compound, space group, case, functional, remark, energy of formation [eV], experiment
Ti2Cd, I4/mmm, "neutral Ti vacancy, 27-atom cell, Ti-rich", DFT (PBE), -, 2.59, -
trigonal Zr3CN2, P-3m1, "neutral V_N, 24-atom supercell, referenced to the pure elements", SevenNet-0 (machine-learned potential), -, 3.29, -
hexagonal tantalum monocarbide, P6_3/mmc, "neutral Ta_i, C-rich case, periodic cell with 32 atoms", DFT (PBE), -, 6.19, -
tetragonal cadmium(II) telluride, I-4m2, "neutral V_Cd, +0.75% biaxial (001) strain, 32-atom supercell, Te-rich conditions", DFT (PBEsol), -, 1.56, -
trigonal Ga3Al3As5Sb, P3m1, "neutral Al_i, 36-atom supercell, referenced to the pure elements", PBE+D3(BJ), doubtful: it includes the strain energy of another functional's geometry, 1.97, -
orthorhombic ordered Si0.5Ge0.4Sn0.1, Imm2, "neutral V_Ge (next to 2 Ge and 2 Si), 50-atom supercell, referenced to the pure elements", DFT (r2SCAN), -, 3.45, -
orthorhombic HfPtSi, Pnma, "neutral Pt_Si, 24-atom supercell, referenced to the pure elements", DFT (PBEsol), doubtful: it includes the strain energy of another functional's geometry, 1.57, -
alpha-titanium, P6_3/mmc, "neutral V_Ti, 36-atom supercell, referenced to the pure elements", DFT (PBEsol), -, 2.19, Ti (P63/mmc): vacancy formation energy = 1.27 eV
W2Mo2SeTe7, Pm, "neutral W vacancy (next to 2 Se, 4 Te and 2 W), 24-atom cell, from the pure elements", rVV10, -, 1.59, -
rhombohedral ScSbSeTe2, R3m, "neutral V_Te (next to 3 Sc), -1% biaxial strain in the (0001) plane of the ordered structure, 35-atom supercell, referenced to the pure elements", DFT (r2SCAN), doubtful: it includes the strain energy of another functional's geometry, 2.76, -
Mg2Cd2Se3Te, Pmm2, "neutral Cd-on-Te antisite, 32-atom cell, from the pure elements", DFT (r2SCAN), -, 3.24, -
CoPtNi, P3m1, "neutral Ni-on-Co antisite, 27-atom cell, from the pure elements", DFT (PBE), -, -0.06, -
rhombohedral antimony(III) selenide, R-3m, "neutral V_Sb, Se-rich case, periodic cell with 35 atoms", PBE+D3(BJ), -, 1.17, -
wurtzite magnesium telluride, -, "neutral Li_i, Te-rich case, periodic cell with 36 atoms", PET-OMat-S (machine-learned potential), -, -0.06, -
trigonal TiMoSe2Te2, P3m1, "neutral V_Ti, 24-atom supercell, referenced to the pure elements", rev-vdW-DF2, -, 3.17, -
monoclinic Sn4GeSi7, Pm, "neutral V_Sn (site 3 of 4), 24-atom supercell, referenced to the pure elements", DFT (PBEsol), -, 2.44, -